Simulation summary

orthorhombic IrRhAl2 (space group Cmme)
functional: r²SCAN
density of states N(E) averaged over approximately EF ± 0.2 eV: 0.469 states/eV per atom

cubic BSe (space group Fm-3m)
functional: vdW-DF3-opt2
remark: doubtful: it includes the strain energy of another functional's geometry
ΔE (vs. R-3m phase): 1044 meV per atom

orthorhombic FrK3Br4 (space group Cmmm)
functional: GGA-PBEsol
total (electronic + ionic) dielectric constant: 6.3

orthorhombic V2Ag5Au3 (space group Amm2)
functional: r²SCAN
remark: doubtful: the cells may be in different spin or electronic states, so their differences needn't come from the stated change
density of states N(E) averaged over approximately EF ± 0.4 eV: 0.464 states/eV per atom
highest Γ-point phonon frequency of the simulation cell: 219.1 1/cm

MgOF (space group C2/m)
functional: r²SCAN
ρ_calc: 3.334 g cm⁻³
avg. NN distance rNN: 1.853 Å
lattice constant a: 6.786 Å
unit-cell edge length b: 3.257 Å
cell parameter along the c axis: 5.364 Å
conventional unit cell angle β: 94.66 °

LiSr2CuO4 (space group P4/mmm), on the lattice of LiSr2AgO4
functional: GGA-PBEsol
remark: without LO-TO splitting
highest optical phonon frequency at Γ: 537 1/cm

VPd2Au (space group P4/mmm)
functional: GGA-PBEsol
elastic constant C13: 159.3 GPa
elastic constant C33: 270.1 GPa
elastic constant C44: 77.26 GPa
ν (Hill average): 0.350
polycrystalline P-wave velocity: 4.708 km/s
shear sound speed (polycrystalline): 2.259 km/s

orthorhombic Ti2NbNi (space group Cmmm)
functional: DFT-LDA
density of states N(E) averaged over approximately EF ± 0.4 eV: 1.204 states/eV per atom

Y2WN4 (space group Fddd)
functional: evGW@r2SCAN
computed lowest direct bandgap: 2.260 eV

Zr2PdCu (space group P4/mmm)
functional: MACE-MPA-0 (machine-learned potential)
lowest ω_opt(Γ) (< 0 if imaginary): 68.45 1/cm

tetragonal Al2TeSe4 (space group I4/m), uniaxial [110] strain of -1%
functional: HSE
computed bandgap: 2.24 eV

rhombohedral Lu2C3N6 (space group R32), +2.25% biaxial (10-10) strain at constant perpendicular cell length
functional: GGA-PBEsol
total (electronic + ionic) dielectric constant: 9.7

Mg4LaAg (space group P4/mmm)
functional: MACE-MPA-0 (machine-learned potential)
elastic constant C44: 33.12 GPa
ν (Hill average): 0.299
polycrystalline P-wave velocity: 4.048 km/s
shear sound speed (polycrystalline): 2.168 km/s
Debye temperature from elastic wave velocities: 249.2 K

rhombohedral Ti3Nb3Ir2 (space group R32)
functional: DFT-LDA
remark: doubtful: it includes the strain energy of another functional's geometry
E_f: -0.55 eV/atom

rhombohedral Tl2FBr (space group R-3m)
functional: SG4
remark: without LO-TO splitting
highest optical phonon frequency at Γ: 144 1/cm

InGaS3 (space group Cmc21), -1% uniaxial strain along [100]
functional: rVV10
total energy per atom referenced to zero strain: 0.636 meV per atom
uniaxial tensile stress (negative in compression): -0.888 GPa

Sc2TaAsO8 (space group Cmmm)
functional: HSE
computed bandgap: 3.03 eV

cubic TaRuNiAl (space group F-43m)
functional: WC
remark: doubtful: the average over energy may be far from the value at the Fermi level itself, and can even change the other way
density of states N(E) averaged over approximately EF ± 0.2 eV: 0.823 states/eV per atom

Cs2CaCd2S4 (space group C2/m), -2.4% uniaxial strain along [100]
functional: r²SCAN
lattice constant a: 15.67 Å
unit-cell edge length b: 4.266 Å
cell parameter along the c axis: 8.159 Å
ρ_calc: 4.207 g cm⁻³
avg. NN distance rNN: 2.785 Å
smallest first-neighbour distance of cadmium: 2.461 Å

tetragonal Nb2MoPt (space group P4/mmm)
functional: r²SCAN
in-plane ρ0 × λ (⊥ c): 8.269 10⁻¹⁶ Ω m²
product of resistivity and electron mean free path along the c direction: 7.439 10⁻¹⁶ Ω m²

zinc-blende BP (space group F-43m), -1.6% uniaxial strain along [001]
functional: HSE
ρ_calc: 3.028 g cm⁻³
avg. NN distance rNN: 1.952 Å
smallest first-neighbour distance of phosphorus: 1.952 Å
longest P bond length in the first coordination shell: 1.952 Å
mean strain normal to the load axis: 0.298 %
measured: unstrained BP (cubic, F-43m): density = 2.9 g/cm³ (298 K)

cubic NiIn4 (space group Pm-3m)
functional: LAK
remark: doubtful: it includes the strain energy of another functional's geometry
E_f: 0.01 eV/atom

stannite-type Cu2ZnSnS4
functional: mBEEF
remark: doubtful: it includes the strain energy of another functional's geometry
ΔE (vs. I-4 phase): 3.13 meV per atom

L12 Ni3Ge, -4.5% biaxial (111) strain at constant perpendicular cell length
functional: DFT-LDA
lowest ω_opt(Γ) (< 0 if imaginary): 198.0 1/cm

hexagonal Zr3Ir2CuAl3 (space group P-62m)
functional: TM
E_f: -0.72 eV/atom

trigonal Pb2ZnI6 (space group P-31m)
functional: rev-vdW-DF2
lowest ω_opt(Γ) (< 0 if imaginary): 15.05 1/cm

hexagonal Sc4SnB2Se (space group P-6m2)
functional: DFT-LDA
atomic volume: 17.6 Å³/atom

trigonal Rb2TeO3 (space group P321), (0001) plane strained biaxially by +1.5%
functional: r²SCAN
total energy per atom referenced to zero strain: 1.794 meV per atom
⟨σ∥⟩ (tension positive): 0.827 GPa

monoclinic CsK2Rb2F5 (space group C2/m), uniaxial [001] strain of -1%
functional: r²SCAN
longest K bond length in the first coordination shell: 2.797 Å
mean strain normal to the load axis: 0.350 %

MgZn2Se3 (space group P3m1)
functional: r²SCAN
harmonic mean of the directional hole effective masses: 0.353 m_e

orthorhombic Cs2Ag2Si3C (space group Pmm2)
functional: GGA-PBEsol
remark: doubtful
one-third of the trace of the high-frequency dielectric tensor: 5.311
static refractive index n(0) averaged over directions: 2.304

Y2H2SeS3 (space group Pm), +0.75% uniaxial strain along [010]
functional: DD-r2SCANH
computed lowest direct bandgap: 4.010 eV